Relaxed structures from a DFT study of an O vacancy near the interface of HfO2/SiO2 on Si(110)

They can include metastable forms and reference structures, such as a clean host or a free molecule. Learned potentials proposed many of the starting structures, and made any amorphous part.

A periodic cell (H4Hf34O129Si122, charge +2), relaxed in r2SCAN:
289
Lattice="10.8885 0 0 0 11.549 0 -0.6497 0.8591 35.8661" pbc="T T T"
Si 2.399 5.829 0.163
Si 8.007 5.986 0.207
Si 6.697 7.956 0.236
Si 6.755 3.931 0.285
Si 1.193 7.888 0.316
Si 2.532 9.854 0.255
Si 7.912 10.003 0.323
Si 1.212 0.206 0.548
Si 6.507 0.338 0.515
Si 8.098 2.026 0.496
Si 2.572 2.106 0.459
Si 1.102 3.918 0.517
Si 3.931 5.939 2.06
Si 5.36 4.046 2.228
Si 9.328 5.954 2.216
Si 5.303 7.886 2.165
Si 3.894 9.781 2.207
Si 3.937 2.158 2.35
Si 10.72 7.887 2.265
Si 9.325 9.821 2.254
Si 5.186 0.184 2.389
Si 10.74 0.152 2.426
Si 9.422 2.084 2.399
Si 10.687 4.035 2.42
Si 2.593 5.963 4.093
Si 6.617 7.867 4.142
Si 6.641 0.163 4.231
Si 2.544 2.137 4.24
Si 7.978 2.1 4.238
Si 6.658 4.052 4.193
Si 8.009 5.972 4.167
Si 1.19 7.866 4.189
Si 2.564 9.772 4.174
Si 7.99 9.782 4.195
Si 1.246 0.165 4.269
Si 1.208 4.068 4.278
Si 5.278 0.176 6.136
Si 10.725 0.172 6.131
Si 3.936 2.115 6.133
Si 9.372 2.109 6.145
Si 5.286 4.043 6.109
Si 3.915 5.957 6.075
Si 9.363 5.965 6.102
Si 5.282 7.868 6.081
Si 10.742 7.87 6.131
Si 3.936 9.789 6.103
Si 9.364 9.788 6.124
Si 10.726 4.047 6.192
Si 6.644 4.032 8.037
Si 2.581 5.945 8.049
Si 7.998 5.961 8.012
Si 1.228 7.881 8.047
Si 6.621 7.866 8.012
Si 2.585 9.797 8.041
Si 7.982 9.788 8.047
Si 1.231 11.72 8.004
Si 2.575 2.112 8.051
Si 8.006 2.109 8.066
Si 1.213 4.031 8.116
Si 6.638 11.731 8.053
Si 9.42 5.974 9.883
Si 5.261 7.863 9.939
Si -0.179 11.702 9.851
Si 3.901 2.123 9.999
Si 9.414 2.098 9.965
Si 5.316 4.013 9.988
Si 3.924 5.916 10.013
Si -0.133 7.895 9.961
Si 3.925 9.799 9.999
Si 9.357 9.796 9.964
Si 5.264 11.734 9.964
Si -0.154 4.05 10.051
Si 1.169 11.693 11.718
Si 2.391 2.143 11.838
Si 6.857 4.011 11.802
Si 8.095 5.989 11.777
Si 6.702 7.861 11.783
Si 8.09 2.03 11.901
Si 1.256 7.848 11.872
Si 2.554 9.805 11.942
Si 8.013 9.818 11.919
Si 6.636 11.746 11.86
Si 2.567 5.925 11.98
Si 1.059 4.054 12.104
Si 5.383 4.052 13.541
Si 3.838 2.293 13.605
Si 5.143 0.375 13.654
Si 5.405 7.969 13.703
Si -0.076 11.672 13.658
Si 4.084 5.969 13.806
Si 9.298 6.009 13.776
Si -0.08 7.823 13.769
Si 9.464 9.694 13.805
Si 4.078 9.853 13.763
Si 9.306 1.88 13.934
Si 10.43 3.987 14.076
O 1.238 11.828 14.703
H 5.87 0.629 14.905
H 8.307 6.196 14.876
O 6.358 8.327 15.015
O 3.267 2.741 15.135
O 5.625 3.91 15.229
O 0.776 8.007 15.208
O 8.37 1.396 15.252
O 3.494 5.446 15.303
O 8.779 9.339 15.302
O 3.745 9.558 15.383
O 0.09 4.159 15.663
Si 4.085 3.996 15.83
Si 7.308 9.195 15.967
O 6.92 10.773 16.212
Si 1.305 11.643 16.286
Si 7.813 0.544 16.487
Si 0.786 8.761 16.618
O 0.373 10.342 16.612
Si 3.377 9.856 16.898
O 2.766 11.359 16.918
O 0.78 1.39 17.045
Si 10.56 4.481 17.165
O 6.784 1.582 17.314
O 9.162 5.32 17.331
O 2.26 8.739 17.315
O 4.021 3.866 17.433
O 7.204 8.484 17.418
O -0.271 8.107 17.64
O 8.946 11.742 17.595
O 0.83 5.334 17.907
O 10.332 3.167 18.11
O 4.476 9.86 18.1
Si 0.583 2.08 18.467
Si 8.45 5.764 18.69
O 6.864 5.989 18.731
Si 6.775 1.875 18.85
O 1.948 2.607 19.191
Si 10.433 7.99 19.218
O 6.077 3.195 19.322
Hf 3.763 3.833 19.348
O 8.94 7.262 19.277
Hf 6.807 8.151 19.278
Hf 9.412 11.135 19.396
Si 1.148 5.552 19.486
O 0.124 1.006 19.638
O 2.722 5.472 19.695
Si 4.267 9.533 19.687
O 4.605 7.912 19.758
O 7.973 9.766 19.756
O 7.43 0.883 19.879
O 0.633 7.042 19.914
O 8.711 4.75 19.956
O 10.507 9.423 19.991
O 0.39 4.507 20.442
O 5.66 9.965 20.424
O 3.003 10.216 20.399
O 4.863 4.994 20.719
O 3.736 2.354 20.789
Hf 6.818 4.72 20.768
Hf 1.849 1.357 21.123
O 6.684 6.858 21.066
O 9.165 11.389 21.42
Hf 7.12 10.86 21.521
Hf 4.481 6.822 21.584
Hf 10.044 4.866 21.927
O 6.407 3.076 21.997
O 0.786 11.211 21.98
O 9.578 7.421 22.114
O 3.021 8.093 22.089
Hf 10.068 9.47 22.229
Hf 2.504 10.065 22.403
O 3.184 0.545 22.467
Hf 4.718 2.07 22.487
O 7.963 5.118 22.513
O 7.862 9.272 22.495
O 1.082 2.244 22.649
O 5.731 11.824 22.587
O 9.524 3.092 22.762
O 3.329 5.709 22.881
Hf 7.737 7.211 22.855
O 0.527 5.585 23.027
O 0.913 8.849 23.114
Hf 10.154 1.003 23.152
O 5.63 7.485 23.198
Hf 1.751 7.019 23.553
O 8.212 1.141 23.657
Hf 7.627 3.044 23.679
O 3.605 3.116 23.773
O 9.741 10.603 23.82
O 3.792 9.955 23.994
O 5.914 4.762 24.46
O 5.863 1.925 24.554
Hf 5.013 11.555 24.642
Hf 3.956 4.991 24.661
O 6.37 10.035 24.674
Hf 1.93 2.341 24.805
O 8.306 6.787 24.775
Hf 4.947 8.462 24.821
O 0.204 1.213 24.923
O 3.34 7.16 24.916
O 3.208 0.829 25.317
O 2.046 4.318 25.397
O 0.689 6.786 25.408
Hf 8.331 10.421 25.458
O 7.874 3.493 25.625
O 9.852 9.204 25.948
Hf 7.126 5.446 26.058
O 5.844 7.069 26.134
Hf 9.811 7.316 26.149
O 8.882 12.009 26.373
O 5.468 11.832 26.622
Hf 6.347 2.337 26.653
O 4.587 9.293 26.746
O 3.843 5.485 26.766
O 1.57 2.022 26.9
Hf 1.7 5.698 26.953
Hf -0.099 12.066 27.01
O 7.453 9.683 27.098
O 4.349 2.566 27.182
O 8.576 6.115 27.335
O 6.16 4.289 27.368
O 1.71 10.844 27.39
Hf 3.247 0.779 27.454
O 0.107 4.625 27.623
Hf 4.459 7.386 27.63
O 2.456 7.598 27.708
O -0.085 7.354 27.976
Hf 5.889 10.208 28.064
Hf 1.078 9.055 28.303
O 10.3 10.425 28.416
O -0.473 1.718 28.45
O 6.81 1.851 28.469
Hf 4.38 4.18 28.459
O 2.427 4.501 28.542
Hf 0.983 3.006 28.774
Hf 9.726 5.649 29.03
O 5.476 8.509 29.048
O 4.345 11.454 28.991
O 4.886 6.049 29.13
O 2.598 1.769 29.273
O 7.881 11.332 29.416
Si 9.334 10.62 29.721
O 8.197 4.643 29.784
Si 7.266 1.236 29.881
O 1.635 8.989 30.122
O 0.141 4.344 30.156
O 8.884 9.181 30.208
O 4.641 3.286 30.322
Hf 4.079 1.131 30.626
O 8.343 2.185 30.59
O 9.729 6.827 30.598
Hf 5.34 7.158 30.774
O 10.195 11.452 30.789
O 6.021 0.939 30.852
Si 8.138 3.717 31.106
O 7.2 7.43 31.226
Si 8.731 7.93 31.213
O 3.926 8.369 31.329
O 0.362 2.257 31.516
Si 2.333 8.435 31.507
Si 0.017 3.847 31.722
Si 5.15 3.984 31.756
O 4.784 5.533 31.8
O 6.748 3.828 31.903
O 1.765 6.961 31.856
Si -0.317 0.844 32.04
O 9.36 4.045 32.137
O 3.264 11.678 32.081
O 1.082 4.59 32.67
O 9.101 8.447 32.692
O 1.973 9.418 32.721
O 4.38 2.977 32.788
O 9.237 1.112 32.894
O 0.797 11.691 32.943
Si 2.224 10.967 33.113
Si 1.258 6.148 33.161
O -0.219 6.599 33.597
Si 9.593 7.71 34.037
Si 4.332 2.978 34.438
O 2.25 6.386 34.433
Si 8.975 1.126 34.488
O 2.678 10.978 34.668
O 8.377 6.944 34.774
O 8.169 2.469 34.912
O 2.788 3.01 34.902
O 5.11 4.34 34.881
H 5.135 8.807 34.916
O 8.201 11.302 34.886
O 5.026 1.619 34.986
O -0.598 8.822 34.974
O -0.457 1.213 35.143
H -0.491 4.613 35.239

A periodic cell (H4Hf34O129Si122, charge +1, net moment 1 μB), relaxed in r2SCAN:
289
Lattice="10.8885 0 0 0 11.549 0 -0.6497 0.8591 35.8661" pbc="T T T"
Si 2.398 5.834 0.159
Si 8.009 5.993 0.212
Si 6.698 7.964 0.24
Si 2.533 9.859 0.247
Si 6.755 3.941 0.295
Si 1.19 7.894 0.312
Si 7.909 10.013 0.329
Si 1.214 0.212 0.547
Si 6.503 0.349 0.517
Si 8.097 2.034 0.501
Si 2.574 2.113 0.459
Si 1.101 3.923 0.519
Si 3.928 5.945 2.061
Si 5.359 4.054 2.236
Si 9.329 5.962 2.221
Si 5.301 7.893 2.167
Si 3.89 9.787 2.206
Si 10.722 7.894 2.266
Si 9.325 9.829 2.257
Si 5.183 0.19 2.391
Si 10.744 0.157 2.429
Si 9.423 2.089 2.402
Si 3.935 2.165 2.353
Si 10.687 4.041 2.423
Si 2.592 5.969 4.093
Si 6.616 7.873 4.144
Si 6.64 0.168 4.234
Si 2.543 2.143 4.243
Si 7.979 2.105 4.242
Si 6.658 4.058 4.198
Si 8.009 5.979 4.171
Si 1.189 7.873 4.191
Si 2.564 9.778 4.175
Si 7.99 9.788 4.199
Si 1.245 0.171 4.273
Si 1.206 4.074 4.282
Si 5.278 0.181 6.14
Si 10.724 0.177 6.136
Si 3.934 2.12 6.135
Si 5.286 4.048 6.112
Si 3.914 5.963 6.076
Si 9.361 5.971 6.107
Si 5.281 7.873 6.082
Si 10.742 7.876 6.133
Si 3.935 9.795 6.105
Si 9.362 9.794 6.128
Si 9.37 2.114 6.152
Si 10.725 4.052 6.197
Si 6.642 4.036 8.04
Si 2.58 5.95 8.049
Si 7.995 5.966 8.017
Si 1.228 7.887 8.049
Si 6.618 7.872 8.015
Si 2.586 9.803 8.044
Si 1.23 11.725 8.008
Si 2.575 2.116 8.054
Si 8.004 2.114 8.075
Si 1.212 4.035 8.12
Si 7.98 9.793 8.052
Si 6.635 11.737 8.059
Si 9.419 5.978 9.885
Si 5.26 7.869 9.943
Si 10.707 11.708 9.852
Si 3.898 2.125 10.002
Si 9.41 2.103 9.977
Si 5.315 4.016 9.99
Si 3.924 5.92 10.011
Si -0.137 7.902 9.961
Si 3.922 9.805 10.004
Si 9.354 9.802 9.969
Si 5.268 11.738 9.975
Si -0.155 4.054 10.055
Si 1.155 11.699 11.724
Si 2.383 2.147 11.835
Si 6.857 4.012 11.8
Si 8.095 5.988 11.778
Si 6.71 7.866 11.781
Si 8.098 2.036 11.924
Si 1.25 7.852 11.87
Si 2.545 9.812 11.943
Si 8.024 9.822 11.932
Si 6.643 11.751 11.873
Si 2.56 5.929 11.97
Si 1.05 4.057 12.11
Si 5.373 4.066 13.528
Si 3.832 2.305 13.598
Si 5.137 0.388 13.657
Si 5.41 7.98 13.695
Si -0.085 11.685 13.672
Si 4.08 5.986 13.787
Si 9.292 6.002 13.78
Si -0.079 7.806 13.774
Si 9.475 9.689 13.828
Si 4.082 9.862 13.752
Si 9.286 1.881 13.986
Si 10.436 3.988 14.101
O 1.249 11.861 14.684
H 5.849 0.636 14.916
H 8.296 6.197 14.873
O 6.359 8.329 15.003
O 3.258 2.765 15.116
O 5.613 3.933 15.208
O 0.792 7.931 15.203
O 8.336 1.403 15.275
O 3.484 5.464 15.273
O 8.778 9.311 15.3
O 3.751 9.549 15.361
O 0.146 4.194 15.657
Si 4.075 4.019 15.823
Si 7.303 9.2 15.971
O 6.913 10.772 16.181
Si 1.313 11.616 16.264
Si 7.762 0.565 16.538
O 0.404 10.29 16.513
Si 0.818 8.719 16.601
Si 3.397 9.845 16.886
O 2.775 11.343 16.893
O 0.748 1.323 17.053
Si -0.24 4.507 17.178
O 9.254 5.347 17.35
O 2.292 8.713 17.29
O 6.76 1.538 17.397
O 3.999 3.912 17.413
O 7.196 8.473 17.409
O 8.953 11.692 17.572
O -0.224 8.1 17.651
O 0.928 5.347 17.914
O 10.43 3.19 18.101
O 4.492 9.839 18.08
Si 0.625 2.056 18.464
Si 8.523 5.779 18.704
O 6.929 5.934 18.727
Si 7.12 2.071 18.887
O 2.023 2.532 19.151
Si 10.467 8.009 19.232
Hf 3.844 3.799 19.347
O 8.964 7.299 19.258
Hf 6.84 8.138 19.286
O 5.974 3.127 19.391
Hf 9.363 11.192 19.413
Si 1.227 5.551 19.503
O 0.12 1.029 19.66
O 2.802 5.474 19.718
O 4.618 7.872 19.724
Si 4.279 9.492 19.663
O 7.996 9.737 19.767
O 7.446 0.799 19.899
O 0.652 7.03 19.921
O 8.82 4.84 20.012
O 10.523 9.445 19.996
O 5.665 9.905 20.423
O 3.01 10.168 20.369
O 0.49 4.478 20.453
Hf 6.855 4.657 20.721
O 4.916 4.981 20.749
O 3.656 2.46 20.899
O 6.71 6.844 21.044
Hf 1.848 1.393 21.145
Hf 7.106 10.872 21.477
O 9.177 11.368 21.473
Hf 4.501 6.801 21.555
Hf 10.07 4.82 21.896
O 6.435 3.049 22.017
O 0.805 11.226 21.992
O 9.589 7.429 22.091
O 3.038 8.076 22.081
Hf 10.055 9.466 22.214
Hf 2.511 10.055 22.368
O 3.209 12.078 22.43
Hf 4.735 2.075 22.495
O 7.989 5.088 22.508
O 7.865 9.27 22.496
O 5.745 11.82 22.596
O 1.097 2.245 22.713
O 9.53 3.04 22.721
Hf 7.757 7.198 22.821
O 3.334 5.697 22.873
O 0.515 5.594 23.02
O 0.922 8.842 23.084
Hf 10.167 0.972 23.165
O 5.642 7.465 23.184
Hf 1.757 7.017 23.527
O 8.246 1.122 23.748
Hf 7.656 3.025 23.678
O 3.624 3.103 23.805
O 9.773 10.577 23.846
O 3.8 9.948 23.972
O 5.915 4.761 24.465
O 5.875 1.918 24.564
Hf 3.957 4.988 24.647
Hf 5.014 11.543 24.627
O 6.37 10.035 24.683
Hf 1.93 2.342 24.8
O 8.314 6.788 24.766
Hf 4.952 8.451 24.786
O 3.341 7.158 24.912
O 0.21 1.197 24.95
O 3.205 0.817 25.309
O 2.041 4.322 25.392
O 0.691 6.796 25.403
Hf 8.342 10.442 25.435
O 7.883 3.498 25.626
Hf 7.131 5.449 26.037
O 9.852 9.214 25.98
O 5.851 7.072 26.123
Hf 9.809 7.324 26.135
O 8.886 12.001 26.405
Hf 6.35 2.343 26.642
O 5.45 11.834 26.623
O 4.584 9.289 26.729
O 3.843 5.486 26.76
O 1.581 2.023 26.904
Hf 1.7 5.705 26.934
Hf -0.094 12.061 27.014
O 7.456 9.694 27.087
O 4.35 2.569 27.179
O 8.58 6.12 27.33
Hf 3.256 0.777 27.436
O 6.164 4.293 27.36
O 1.717 10.839 27.389
O 0.11 4.624 27.614
Hf 4.462 7.386 27.606
O 2.459 7.601 27.698
O -0.079 7.346 27.974
Hf 5.884 10.206 28.03
Hf 1.081 9.052 28.291
Hf 4.381 4.186 28.444
O 10.314 10.423 28.434
O -0.46 1.715 28.461
O 6.813 1.848 28.462
O 2.429 4.515 28.54
Hf 0.996 3.009 28.753
Hf 9.734 5.652 29.01
O 5.471 8.51 29.038
O 4.344 11.45 28.99
O 4.891 6.053 29.118
O 2.605 1.776 29.272
O 7.899 11.339 29.428
Si 9.345 10.623 29.73
O 8.202 4.65 29.776
Si 7.272 1.241 29.874
O 1.643 8.988 30.116
O 0.145 4.336 30.151
O 8.89 9.185 30.218
O 4.642 3.29 30.318
Hf 4.083 1.129 30.606
O 8.345 2.192 30.59
O 9.734 6.823 30.595
Hf 5.344 7.17 30.749
O 6.025 0.949 30.848
O 10.207 11.447 30.807
Si 8.14 3.726 31.096
O 7.202 7.429 31.222
Si 8.735 7.924 31.206
O 3.931 8.372 31.337
O 0.365 2.26 31.543
Si 2.339 8.443 31.5
Si 0.017 3.851 31.715
Si 5.153 3.996 31.742
O 4.787 5.544 31.787
O 6.751 3.839 31.897
O 1.765 6.972 31.861
Si -0.314 0.847 32.051
O 9.36 4.053 32.133
O 3.261 11.695 32.081
O 1.08 4.596 32.668
O 9.1 8.437 32.692
O 1.975 9.428 32.714
O 4.386 3.002 32.794
O 9.234 1.113 32.901
O 0.794 11.696 32.969
Si 2.227 10.976 33.108
Si 1.261 6.152 33.157
O -0.213 6.601 33.613
Si 9.593 7.71 34.037
Si 4.335 2.996 34.436
O 2.253 6.386 34.435
Si 8.97 1.135 34.49
O 2.687 10.977 34.667
O 8.379 6.945 34.782
O 8.16 2.477 34.915
O 2.791 3.022 34.906
O 5.108 4.356 34.896
H 5.138 8.814 34.918
O 8.198 11.311 34.894
O 5.026 1.637 34.99
O -0.605 8.827 34.977
O -0.467 1.231 35.156
H -0.493 4.614 35.243

A periodic cell (H4Hf34O129Si122, charge +1, net moment 1 μB), relaxed in r2SCAN:
289
Lattice="10.8885 0 0 0 11.549 0 -0.6497 0.8591 35.8661" pbc="T T T"
Si 2.396 5.842 0.146
Si 8.016 5.999 0.231
Si 6.699 7.971 0.238
Si 2.539 9.863 0.229
Si 6.754 3.958 0.317
Si 1.18 7.905 0.299
Si 7.898 10.028 0.327
Si 2.578 2.128 0.449
Si 1.221 0.222 0.544
Si 6.491 0.37 0.514
Si 8.095 2.045 0.504
Si 1.096 3.935 0.516
Si 3.919 5.958 2.061
Si 9.329 5.976 2.239
Si 5.299 7.902 2.163
Si 3.88 9.799 2.206
Si 5.355 4.066 2.251
Si 10.724 7.907 2.265
Si 9.324 9.844 2.256
Si 5.175 0.201 2.391
Si 10.757 0.163 2.435
Si 9.428 2.096 2.405
Si 3.928 2.181 2.355
Si 10.691 4.049 2.428
Si 2.591 5.981 4.096
Si 6.61 7.891 4.141
Si 6.633 0.184 4.233
Si 7.981 2.114 4.246
Si 2.542 2.153 4.249
Si 6.656 4.071 4.208
Si 8.007 5.99 4.184
Si 1.184 7.888 4.194
Si 2.564 9.788 4.182
Si 7.99 9.802 4.197
Si 1.242 0.185 4.288
Si 1.203 4.088 4.29
Si 5.278 0.195 6.143
Si 10.721 0.189 6.146
Si 3.928 2.138 6.145
Si 5.286 4.059 6.121
Si 3.909 5.978 6.08
Si 9.355 5.989 6.12
Si 5.279 7.885 6.082
Si 10.739 7.891 6.137
Si 3.928 9.815 6.116
Si 9.354 9.811 6.131
Si 9.363 2.13 6.168
Si 10.722 4.064 6.206
Si 1.219 0.199 8.022
Si 7.993 5.979 8.033
Si 6.607 7.891 8.015
Si 6.629 0.205 8.068
Si 2.571 2.13 8.065
Si 8.002 2.126 8.098
Si 1.203 4.056 8.133
Si 6.635 4.054 8.052
Si 2.577 5.964 8.056
Si 1.223 7.907 8.052
Si 2.583 9.821 8.06
Si 7.976 9.805 8.055
Si 9.412 6.003 9.906
Si 5.25 7.885 9.942
Si 10.695 11.722 9.864
Si 3.891 2.142 10.018
Si 9.396 2.129 10.017
Si 5.309 4.029 9.999
Si 3.911 5.938 10.022
Si -0.133 7.917 9.967
Si 3.907 9.832 10.031
Si 9.343 9.819 9.976
Si 5.271 11.752 9.986
Si -0.158 4.067 10.074
Si 2.361 2.162 11.836
Si 6.853 4.035 11.8
Si 8.098 6.001 11.808
Si 6.704 7.888 11.768
Si 1.112 11.732 11.752
Si 1.239 7.875 11.881
Si 6.663 11.778 11.876
Si 8.11 2.059 11.99
Si 2.546 5.935 11.983
Si 2.528 9.839 11.977
Si 8.042 9.826 11.952
Si 1.023 4.075 12.138
Si 5.367 4.09 13.522
Si 5.149 0.438 13.635
Si 3.812 2.345 13.594
Si 5.399 8 13.676
Si -0.122 11.727 13.713
Si 4.057 6.018 13.8
Si 9.283 6.004 13.819
Si -0.063 7.783 13.803
Si 4.096 9.922 13.77
Si 9.502 9.697 13.859
Si 9.213 1.905 14.125
Si 10.448 3.992 14.169
O 1.246 0.352 14.666
H 5.813 0.759 14.902
H 8.283 6.211 14.904
O 6.393 8.338 14.928
O 3.271 2.788 15.115
O 5.62 3.962 15.185
O 0.854 7.806 15.195
O 3.493 5.476 15.278
O 8.78 9.324 15.296
O 8.229 1.483 15.389
O 3.881 9.657 15.388
O 0.268 4.233 15.659
Si 4.095 4.033 15.842
Si 7.288 9.232 15.938
O 6.857 10.791 16.076
Si 1.276 11.557 16.241
O 0.452 10.169 16.352
Si 7.606 0.593 16.638
Si 0.922 8.637 16.58
Si 3.457 9.905 16.915
O 2.733 11.358 16.897
O 0.54 1.166 17.025
Si -0.115 4.51 17.202
O 2.411 8.69 17.214
O 9.414 5.39 17.341
O 7.182 8.479 17.34
O 4.036 3.926 17.423
O 6.524 1.415 17.514
O 8.807 11.647 17.609
O -0.076 8.054 17.674
O 10.445 3.178 18.047
O 1.077 5.281 17.982
O 4.534 9.922 18.117
Si 0.505 1.939 18.425
O 7.059 5.885 18.627
Si 8.649 5.757 18.7
O 1.967 2.322 19.032
Si 6.311 1.81 19.127
O 8.99 7.327 19.17
Hf 6.854 7.936 19.186
Si 10.479 8.023 19.239
O 7.236 3.138 19.357
Hf 3.698 3.736 19.352
Hf 9.091 11.181 19.49
Si 1.273 5.564 19.59
O -0.088 1.018 19.652
O 4.769 7.9 19.667
Si 4.222 9.477 19.673
O 2.862 5.577 19.824
O 7.715 9.63 19.853
O 7.228 0.615 19.963
O 0.616 7.01 19.97
O 10.37 9.463 19.968
O 9.008 4.965 20.069
O 2.732 9.831 20.141
O 0.612 4.387 20.473
O 5.044 4.794 20.489
Hf 7.011 4.533 20.714
O 5.221 10.103 20.774
O 6.721 6.728 21.005
Hf 1.663 1.432 21.092
O 3.161 2.866 21.094
Hf 4.51 6.644 21.434
O 9.045 11.313 21.537
Hf 6.915 10.774 21.58
Hf 10.115 4.655 21.912
O 3.208 12.02 21.9
O 3.104 7.969 22.017
O 0.749 11.205 21.986
O 6.383 3.063 22.072
O 9.576 7.443 22.075
Hf 4.612 2.106 22.196
Hf 10.004 9.44 22.21
Hf 2.514 9.992 22.169
O 8.096 5.018 22.532
O 7.816 9.208 22.562
O 9.466 2.869 22.668
O 5.686 11.965 22.669
O 1.054 2.181 22.811
O 3.402 5.578 22.795
Hf 7.762 7.131 22.792
O 0.957 8.787 22.948
O 0.526 5.543 22.995
O 5.625 7.393 23.109
Hf 10.152 0.884 23.221
Hf 1.782 6.981 23.448
Hf 7.607 2.916 23.741
O 3.714 2.953 23.784
O 3.809 9.993 23.802
O 8.259 0.998 23.918
O 9.802 10.49 23.883
O 5.96 4.709 24.455
Hf 4.001 4.908 24.581
Hf 4.918 8.469 24.642
O 6.335 10.083 24.648
Hf 5.008 11.617 24.62
O 6.007 1.895 24.739
O 8.339 6.769 24.75
Hf 1.913 2.31 24.779
O 3.347 7.113 24.826
O 0.199 1.151 25.005
O 3.166 0.777 25.27
O 2.069 4.298 25.316
O 0.696 6.814 25.354
Hf 8.321 10.519 25.416
O 7.949 3.522 25.639
Hf 7.159 5.458 26.004
O 5.862 7.081 26.022
O 9.802 9.241 26.025
Hf 9.814 7.353 26.11
O 8.886 12.013 26.497
O 4.554 9.26 26.631
Hf 6.418 2.362 26.71
O 3.872 5.454 26.688
O 5.351 11.829 26.658
Hf 1.726 5.703 26.847
O 1.603 2.035 26.896
Hf -0.092 12.056 27.049
O 7.416 9.766 27.066
O 4.382 2.577 27.171
O 8.591 6.149 27.323
Hf 3.273 0.789 27.418
O 6.207 4.304 27.376
O 1.747 10.838 27.387
Hf 4.477 7.362 27.501
O 0.132 4.638 27.573
O 2.471 7.583 27.62
Hf 5.802 10.2 27.949
O -0.069 7.361 27.961
Hf 1.118 9.045 28.261
Hf 4.391 4.189 28.418
O -0.419 1.728 28.499
O 6.804 1.774 28.526
O 2.449 4.559 28.499
O -0.516 10.43 28.471
Hf 1.034 3.034 28.708
Hf 9.767 5.663 28.969
O 5.41 8.505 28.976
O 4.323 11.438 29.012
O 4.897 6.061 29.059
O 2.64 1.82 29.262
O 7.985 11.335 29.541
O 8.243 4.638 29.742
Si 9.427 10.626 29.781
Si 7.298 1.207 29.939
O 0.182 4.332 30.136
O 1.706 8.974 30.084
O 4.674 3.295 30.307
O 9.013 9.172 30.255
Hf 4.107 1.136 30.587
O 8.354 2.197 30.633
O 9.759 6.78 30.61
Hf 5.35 7.199 30.671
O 6.038 0.931 30.907
O 10.315 11.433 30.861
Si 8.165 3.747 31.08
O 7.215 7.447 31.137
Si 8.76 7.895 31.186
O 3.973 8.392 31.371
Si 2.378 8.47 31.486
O 0.397 2.28 31.606
Si 0.04 3.871 31.699
Si 5.179 4.033 31.71
O 4.797 5.576 31.739
O 6.776 3.891 31.887
O 1.788 7.01 31.877
Si -0.268 0.865 32.09
O 9.384 4.082 32.123
O 3.269 11.75 32.101
O 1.098 4.624 32.664
O 9.059 8.38 32.706
O 1.98 9.471 32.684
O 4.414 3.066 32.798
O 9.254 1.109 32.915
Si 2.25 11.005 33.11
O 0.818 11.743 33.067
Si 1.286 6.171 33.151
O -0.175 6.615 33.658
Si 9.593 7.694 34.043
Si 4.343 3.037 34.423
O 2.276 6.39 34.446
Si 8.955 1.151 34.487
O 2.727 10.957 34.678
O 8.405 6.915 34.825
O 8.134 2.49 34.911
O 2.8 3.053 34.908
O 5.104 4.389 34.929
H 5.137 8.81 34.92
O 8.181 11.328 34.898
O 5.023 1.673 34.996
O -0.632 8.835 34.987
O -0.511 1.262 35.21
H -0.51 4.612 35.255
